{"formula": "manganese monophosphide (MnP)", "case": "(001) thin film, ~9 Å thick, outermost P replaced by As", "xc": "DFT-PBE", "magnetic moment per atom [μ_B/atom]": 1.0}
{"formula": "zirconium(IV) oxide (ZrO2)", "sg": "P42/nmc, #137", "case": "(100) surface, film thickness 3.6 Å", "xc": "RPBE", "CBM depth below vacuum [eV]": 2.7, "expt.": "ZrO2 (phase not stated): electron affinity 2.4 eV"}
{"formula": "Fe2CoNi", "sg": "P4/mmm, #123", "xc": "DFT-PBE", "heat of formation [eV atom⁻¹]": 0.0}
{"formula": "trisilicon tetranitride (Si3N4)", "case": "(0001) thin film, ~7 Å thick, outermost N replaced by Sb", "xc": "DFT-PBEsol", "CBM depth below vacuum [eV]": 3.7}
{"formula": "rhombohedral chromic chloride", "sg": "R-3, #148", "case": "neutral chlorine vacancy, 32-site supercell", "xc": "rVV10", "remark": "doubtful", "total spin magnetic moment of the cell [Bohr magnetons]": 0.042, "largest single-site spin moment (m_max) [Bohr magnetons]": 2.877}
{"formula": "PtCuAl4", "sg": "R-3m, #166", "case": "germanium substitutional on aluminum (4-fold site), site fraction 1/16", "xc": "DFT-PBEsol", "DOS within ~0.4 eV of EF [states/eV per atom]": 0.335}
{"formula": "α-tungstia", "sg": "P4/nmm, #129", "xc": "rSCAN", "remark": "doubtful: it includes the strain energy of another functional's geometry", "heat of formation [eV atom⁻¹]": -2.3, "expt.": "WO3 (monoclinic, P21/c): formation enthalpy -842.7 kJ/mol, or -2.184 eV/atom (298 K)"}
{"formula": "Hf2Ta3NbN6", "sg": "P-6m2, #187", "case": "neutral antisite tantalum on the hafnium sublattice, 48-site supercell", "xc": "DFT-PBEsol", "mean outward displacement of first-shell atoms from the defect site [Å]": -0.029, "max. displacement of host atoms [Å]": 0.030}
{"formula": "Hf6O", "sg": "P-31c, #163", "case": "carbon substitutional on oxygen, 25% C substitution", "xc": "DFT-PBEsol", "DOS within ~0.4 eV of EF [states/eV per atom]": 0.625}
{"formula": "KNa2TaNb2O9", "sg": "Pm, #6", "xc": "DFT-PBEsol", "volume [Å3/atom]": 12}
{"formula": "C40 HfSn2", "case": "(0001) surface, film thickness 7.6 Å", "xc": "DFT-PBE", "DOS within ~0.2 eV of EF [states/eV per atom]": 0.811}
{"formula": "HfPN3", "sg": "Amm2, #38", "case": "germanium substitutional on phosphorus, site fraction 1/6", "xc": "DFT-HSE06", "computed largest energy gap near the Fermi level [eV]": 2.015, "computed highest occupied to lowest unoccupied eigenvalue gap [eV]": 0.000}
{"formula": "Rb2SbCl6", "sg": "Fm-3m, #225", "case": "(111) surface, film thickness 11.7 Å", "xc": "PET-OMat-S (machine-learned potential)", "surface energy [J m⁻²]": 0.0}
{"formula": "elemental gallium (Ga)", "sg": "Cmce, #64", "case": "(010) surface, film thickness 7.8 Å", "xc": "DFT-r2SCAN", "computed band gap [eV]": 0.0, "expt.": "bulk Ga (Cmce): band gap 0 eV (a metal, no gap)"}
{"formula": "Y4In3Cu", "sg": "Im-3m, #229", "xc": "DFT-r2SCAN", "bulk modulus B [GPa]": 66}
{"formula": "ZrBeSi", "sg": "P63/mmc", "case": "(11-20) surface, 9.3 Å film", "xc": "DFT-HSE06", "work function Φ [eV]": 4.5}
{"formula": "CaCu5-type SrCu5", "xc": "DFT (LDA)", "DOS within ~0.4 eV of EF [states/eV per atom]": 0.414}
{"formula": "Mg5HgSTe2Se3", "sg": "Cm", "xc": "DFT-PBEsol", "ρ [g/cm³]": 4.170, "average distance from each atom to its closest neighbor [Å]": 2.583, "unit-cell parameter a [Å]": 15.83, "b-axis length [Å]": 4.315, "unit-cell parameter c [Å]": 10.22, "lattice angle β of the conventional cell [°]": 105.2}
{"formula": "CsKSe", "sg": "F-43m, #216", "case": "(110) surface, film thickness 8.5 Å", "xc": "revTPSS", "CBM depth below vacuum [eV]": 1.5}
{"formula": "WMo2VSO7", "sg": "Cm, #8", "xc": "DFT-r2SCAN", "remark": "doubtful", "DOS within ~0.4 eV of EF [states/eV per atom]": 0.191}
{"formula": "BeZnS2", "sg": "R3m, #160", "case": "(11-20) surface, film thickness 5.4 Å", "xc": "PET-OMat-S (machine-learned potential)", "surface energy [J m⁻²]": 0.4}
{"formula": "HfZrSi4", "sg": "Pmma", "case": "(100) surface, 5.5 Å film", "xc": "MACE-MPA-0 (machine-learned potential)", "surface energy [J m⁻²]": 1.9}
{"formula": "Si2CGe", "sg": "P3m1, #156", "xc": "DFT-PBEsol", "DOS within ~0.2 eV of EF [states/eV per atom]": 0.249}
{"formula": "YRu2Si2", "sg": "I4/mmm", "case": "(100) surface, 8.3 Å film", "xc": "DFT-r2SCAN", "work function Φ [eV]": 4.5}